Calculated properties

the transition state of the gas-phase addition W((CH3)3CN)2(N(CH3)2)2 + N2H4 → W((CH3)3CNH)((CH3)3CN)(N(CH3)2)2(NH2NH), singlet path / ωB97X-D3(BJ) / imag. freq. (abs. value): 1509 cm-1 / Hirshfeld charge of the first reactant fragment: 0.11 e
diamond cubic Si, Liᵢ–Vac_Si center, charge +1, spin 1, about C3v symmetry, nucleus: Si with 4 Si at 2.35 to 2.36 Å, 5.78 Å from the atom with the most spin, mean of 6 alike / HSE06 (remark: the isotropic part lacks core polarization) / isotropic ²⁹Si hyperfine parameter A_iso: -3.45 MHz / b(²⁹Si) (A∥ = a + 2b): -1.05 MHz
pristine (1̄11) facet of m-ZrO₂, C atom (bonded to 3 H and N; one of 4 alike) of intact adsorbed SiMe2(NMe2)2, at a coverage of 0.75/nm² / PBEsol ΔSCF on r²SCAN+rVV10 geometries (remark: not checked against measurements) / ΔEb(C 1s) vs. C bound to 3 H and one N in gaseous (CH3)2Si[N(CH3)2]2: -0.07 eV
free-standing 2H-WS₂ monolayer with an adsorbed Ca atom / HSE06 (remark: the spin is unsure; a carrier spreads over the cell; such sites, shapes and spins missed their lab check) / total magnetic moment (spin only) in charge state 0: 2 μB
hydroxylated alpha-Al₂O₃ (0001) surface with 15.3 bridging OH groups per square nanometre, reaction O-H* + (O)2AlEt* → (O)3Al* + C2H6 (later ligand exchange; following O-H* + AlEt3 → O-AlEt2* + C2H6 and then O-H* + O-AlEt2* → (O)2AlEt* + C2H6; the grafted Al is bonded to two O and one OH of the surface), cell cross-section 1.37 nm² parallel to the surface / r²SCAN+rVV10 (remark: not checked against measurements) / net reaction energy to the desorbed, separated products: -0.03 eV / E_rxn, adsorbed final state, no desorption: -0.27 eV / desorption energy E_des (gaseous product): 0.24 eV
the aqueous cleavage of the Si-Si bond of SiH(SiH3)F-SiH3 (a cluster model of silicon) by water (helped by H3PO4), 3 further explicit waters, etchant at 1 mol/L, an alternative to the lowest path found, associative path / PBE0-D3(BJ)/SMD//B3LYP-D4 (remark: this method missed its lab check) / effective activation Gibbs energy at 25 °C (maximum rise above the lowest preceding minimum, reactants included): 104.2 kJ/mol
gaseous SbCl2(NMe2), name: dichloro(dimethylamido)antimony / binary-encounter-Bethe (BEB) theory on G0W0 levels//ωB97X-D3(BJ) (remark: not checked against measurements) / Maxwellian electron-impact ionization rate coefficient at Te = 2 eV: 5.3e-16 m³/s / Maxwellian electron-impact ionization rate coefficient at Te = 3 eV: 4.4e-15 m³/s / Maxwellian electron-impact ionization rate coefficient at Te = 5 eV: 2.8e-14 m³/s / Maxwellian electron-impact ionization rate coefficient at Te = 10 eV: 1.4e-13 m³/s
m-HfO₂, Nᵢ–Ti_Hf center, net magnetization 1 μB (q = +2), 0 μB (q = +1) / DD-r²SCAN / ΔQ (+2/+1): 3.38 amu^½ Å / peak atomic displacement for the +2/+1 charge-state pair: 0.51 angstrom
second transition state in the aqueous oxidation of the Si-C bond of Si(OH)F2-CH2SiH3 (a cluster model of SiC or SiCO) by HO2⁻, 3 further explicit waters, etchant at 1 mol/L, multistep oxidation; at this point: C-O forms, Si-C breaks and O-O breaks / B3LYP-D4/C-PCM / Si–C distance to the leaving group: 2.116 angstrom / unsigned wavenumber of the imaginary mode: 530 cm-1
gaseous GeCl3(dmp), name: trichloro(3-dimethylaminopropyl)germane / G0W0@ωB97X-D3(BJ)//ωB97X-D3(BJ) (remark: not checked against measurements) / negative of the energy of occupied level 18 relative to vacuum, counted from the highest, degenerate levels grouped: 21.0 eV / negative of the energy of occupied level 19 relative to vacuum, counted from the highest, degenerate levels grouped: 23.0 eV / negative of the energy of occupied level 20 relative to vacuum, counted from the highest, degenerate levels grouped: 24.4 eV / negative of the energy of occupied level 21 relative to vacuum, counted from the highest, degenerate levels grouped: 25.3 eV / negative of the energy of occupied level 22 relative to vacuum, counted from the highest, degenerate levels grouped: 25.7 eV / negative of the energy of occupied level 23 relative to vacuum, counted from the highest, degenerate levels grouped: 29.0 eV
Mo (space group Im3̄m, No. 229), ordered W-for-Mo substitution (1 per 16 Mo sites), Mo₁₅W (Pm-3m), neutral cell, [100] uniaxial tension with lateral and shear stresses relaxed / r2SCAN / transverse strain ε_[010] under an applied tensile strain of 15%: -4.1 %
ScF₃(100) at its fivefold site, reaction Sc(tfac)* + 2 F* → Sc vacancy + ScF2(tfac)(g) (tfac = trifluoroacetylacetonate) at a top Sc atom (originally bonded to 5 F), simulation cell with a 1.62 nm² cross-section parallel to the surface / HSE06-D3(BJ)//r²SCAN+rVV10 (remark: not checked against measurements; includes a rearrangement of the surface; the vacancy's form may be peculiar to r2SCAN+rVV10) / etch product desorption energy: 5.98 eV
the transition state of the gas-phase ligand exchange MoI4 + BCl3 → MoClI3 + BCl2I, triplet path, step 2 of 2 / ωB97X-D3(BJ) / scissile Mo–I bond distance: 2.85 angstrom / Mo-I MBO (bond broken on reaction): 0.56 / scissile B–Cl bond distance: 2.48 angstrom / B-Cl MBO (bond broken on reaction): 0.29 / Mo–Cl distance (bond formed in the reaction): 2.30 angstrom / Mayer bond order for the molybdenum–chlorine bond established in the course of the reaction: 0.91
ordered Ge₀.₂₅Si₀.₇₅ (space group P4̄m2, No. 115), Pᵢ defect, ordered alloy / HSE06 (remark: a lower state may be missing; a charge may not be stable; this method missed its lab check on levels) / 0–0 transition energy for hole capture starting from charge state 0: 0.46 eV
a-InZnO (In:Zn = 1:1), O atom (of a hydroxyl; neighbours Zn at 2.04 Å (which has 4 O), Zn at 2.12 Å (4 O), In at 2.36 Å (5 O); H at 0.974 Å; 0.97 Å from the defect) at interstitial H (charge -1; as a hydroxyl; nearest metals Zn at 2.3 Å, Zn at 2.5 Å, In at 2.8 Å, Zn at 3.3 Å and In at 3.3 Å) / LAK on r²SCAN geometries (remark: such values missed their lab check; a learned potential made the glass; it may ionize in a larger cell; metals trap two of the electrons, and in HSE06 such forms are almost never as stable as charge +1) / NQCC C_Q for ¹⁷O: -6.00 MHz / asymmetry parameter of the nuclear quadrupole interaction: 0.76
V₂N (space group P3̄1m, No. 162), yttrium diffusing by the vacancy mechanism, occupying the V lattice site, associated with a missing V atom / r2SCAN (remark: this method missed its lab check) / activation energy for diffusion with a frozen-in vacancy concentration: 2.07 eV
amorphous oxide with a metal composition of In:Ga:Zn = 1:1:2, Zn atom (bonded to 4 O; 3.39 Å from the defect) at an O vacancy holding two H (charge 0; as two H on metals; the missing O was bonded to 1 In, 1 Ga and 2 Zn; nearest metals In at 2.1 Å, Zn at 2.1 Å, Zn at 2.1 Å, Ga at 2.5 Å and Zn at 3.4 Å) / HSE06 on r²SCAN geometries (remark: such values missed their lab check; a learned potential made the glass) / nuclear quadrupole coupling constant C_Q of ⁶⁷Zn: -28.9 MHz
zircon-type HfSiO₄, Vac_Si–P_Si center, charge 0, spin 1/2, about C1 symmetry, nucleus: Si with 4 O at 1.62 to 1.63 Å, 2.9 Å from the atom with the most spin / HSE06 (remark: the isotropic part lacks core polarization) / isotropic ²⁹Si hyperfine parameter A_iso: -0.18 MHz / b(²⁹Si) (A∥ = a + 2b): -0.51 MHz
(2×1)-reconstructed Si₀.₅Ge₀.₅(100) with each dimer atom capped by a single Cl, Al atom (in C2H6Al; bonded to 2 C, and to 2 Cl of the surface) of reacted AlMe3 (split into C2H6AlCl (with Cl from the slab, on Cl) and CH3 (on Si)), at a coverage of 0.82/nm² / PBEsol ΔSCF on r²SCAN+rVV10 geometries (remark: not checked against measurements; one random arrangement of the alloy; other products may be lower) / Al 2p3/2 binding energy shift relative to Al bonded to 3 C in gas-phase trimethylaluminum: -0.54 eV
a-InZnO (In:Zn = 1:3), O atom (bonded to 2 In and 2 Zn at 1.93 to 2.24 Å), sample 6, generated by quenching, no defect introduced / HSE06 on r²SCAN geometries (remark: such values missed their lab check; a learned potential made the glass) / NQCC C_Q for ¹⁷O: 1.13 MHz
clean β-Si₃N₄(0001) slab, Ge atom (bonded to 4 H) of intact adsorbed GeH4, at a coverage of 0.67/nm² / PBEsol ΔSCF on r²SCAN+rVV10 geometries (remark: not checked against measurements; the surface is metastable, as it has a lower form; a 3p hole stands in for the 3d one; at best metastable, as a reacted form is lower) / Ge 3d5/2 binding energy shift relative to Ge bonded to 4 H in gas-phase GeH₄: -0.40 eV
a-InZnO (In:Zn = 1:2), O atom (bonded to 2 In and 2 Zn; 3.45 Å from the defect) at an O vacancy holding two H (charge +2; as one H on metal and a hydroxyl; the missing O was bonded to 1 In and 3 Zn; nearest metals Zn at 1.7 Å, In at 1.9 Å, Zn at 2.2 Å, Zn at 2.7 Å and In at 3.3 Å) / r2SCAN (remark: not checked against measurements; a learned potential made the glass; without the cell's charged background, about 0.2 eV higher per unit of positive charge; with the core hole its sign may differ) / O 1s BE shift (initial state only) vs. mean O BE of the defect-free film: 0.44 eV / defect-induced initial-state shift in the O 1s binding energy of the same atom: 0.07 eV
vacant oxygen site near the boundary between amorphous SiO₂ and the (2̄01) face of β-phase Ga₂O₃, β-Ga₂O₃ side of interface 1, 6.1 Å deep, site bound to 4 Ga atoms / HISS (remark: one site in one model; a metastable level in HSE06; not converged with the cell's size; the same calculation in HSE06 missed its lab check) / (+2/+1) charge transition level above the VBM of β-Ga₂O₃: 4.60 eV
Ta substituting for Al at the Σ5 (310)[001] symmetric tilt grain boundary in L12 Al3Sc, substituting for Al 1.9 Å from the boundary plane, one solute atom per 1.06 nm² / r2SCAN (remark: not checked against measurements) / segregation energy E_seg (zero: solute substituting in bulk Al₃Sc, negative: bound): -0.57 eV
the reaction cyclo[C(O)CCH2CHCCCH2CH2]* → cyclo[C(O)CCHCHCCCH2CH2]* + H* on Ir(100) / r²SCAN+rVV10//rev-vdW-DF2 (remark: not checked against measurements) / reaction energy relative to isolated adsorbed species, without coadsorbate interactions: -0.21 eV
the aqueous equilibrium [Ni(C10H13N2O8)]⁻ + H2O ⇌ [Ni(C10H12N2O8)(H2O)]²⁻ + H⁺, ligand, in any protonation state: ethylenediaminetetraacetate / PBE0-D3(BJ)/SMD//B3LYP-D4 with 12 explicit outer waters (remark: the same calculation in ωB97M-V/SMD missed its lab check; the method's mean absolute error on like measurements is 2.2 log units; a species may have a lower form) / acid dissociation exponent at 25 °C: 3.6
amorphous oxide with a metal composition of In:Ga:Zn = 3:1:1, O atom (neighbours Zn at 1.99 Å (which has 4 O), In at 2.15 Å (5 O), In at 2.15 Å (5 O), In at 2.17 Å (6 O); 2.56 Å from the defect) at an O vacancy (charge 0; the missing O was bonded to 4 In; nearest metals In at 1.8 Å, In at 2.1 Å, In at 2.4 Å, In at 2.6 Å and In at 3.8 Å) / LAK on r²SCAN geometries (remark: such values missed their lab check; a learned potential made the glass) / NQCC C_Q for ¹⁷O: 2.52 MHz / asymmetry parameter of the nuclear quadrupole interaction: 0.37
NH2NH adsorbed on Rh(211) precovered with 1.7 acac per nm², 1.78 nm² cell, acac: acetylacetonate / optB88-vdW//rev-vdW-DF2 (remark: the same calculation in rev-vdW-DF2 missed its lab check on clean surfaces) / ΔEf [NH₃(g)/H₂(g) reference]: 0.48 eV
low quartz (SiO₂), S_O defect, charge 0, C1 symmetry, atom: the defect's S, with 2 Si as neighbours / RPBE at r²SCAN's lattice / highest single-atom vibrational wavenumber with all other atoms frozen: 478 cm-1
amorphous In-Ga-Zn oxide (In:Ga:Zn = 2:1:3), O atom (bonded to 1 In and 2 Zn; 2.90 Å from the defect) at an O vacancy (charge +2; the missing O was bonded to 3 In and 1 Zn; nearest metals Zn at 2.1 Å, In at 2.2 Å, In at 2.4 Å, In at 2.6 Å and In at 3.5 Å) / r2SCAN (remark: not checked against measurements; a learned potential made the glass; includes a lasting rearrangement of the glass; without the cell's charged background, about 0.2 eV higher per unit of positive charge; with the core hole its sign may differ) / O 1s BE shift (initial state only) vs. mean O BE of the defect-free film: 0.04 eV / defect-induced initial-state shift in the O 1s binding energy of the same atom: 0.41 eV
a-InGaO (In:Ga = 1:2), Ga atom (neighbours O at 1.81, 1.86 and 1.89 Å; nearest metal Ga at 3.00 Å; 1.82 Å from the defect) with the most spin in its sphere at an O vacancy with one H 2.5 Å away (charge 0; as H on metal; the missing O was bonded to 1 In and 3 Ga; the metals nearest to the vacant site are Ga at 1.8 Å, Ga at 2.0 Å, Ga at 2.3 Å, In at 2.6 Å and Ga at 3.2 Å) / LAK on r²SCAN geometries (remark: not checked against measurements; a learned potential made the glass; the isotropic part lacks core polarization; this form is never the stable one in HSE06) / isotropic average Tr(A)/3 of the ⁶⁹Ga hyperfine tensor: 2125 MHz / smallest-magnitude principal value of the ⁶⁹Ga hyperfine tensor: 2048 MHz / intermediate-magnitude principal value of the ⁶⁹Ga hyperfine tensor: 2050 MHz / ⁶⁹Ga hyperfine tensor eigenvalue of greatest magnitude: 2276 MHz
aqueous conversion of [Ce(C3H6NO3)(H2O)6]²⁺ (capped square antiprismatic, doublet, ligand bound by 1 alcohol OH, 1 amine N and 1 carboxyl O, protonated at coordinated alcohol O) to [Ce(C3H6NO3)(H2O)5]²⁺ (dodecahedral, doublet, ligand bound by 1 alcohol OH, 1 amine N and 1 carboxyl O, protonated at coordinated alcohol O), balanced by liquid water; ligand, in any protonation state: L-serinate / ωB97M-V/SMD//B3LYP-D4 with no outer waters (remark: not checked against measurements) / standard free energy change ΔG° at 25 °C: 4.6 kJ/mol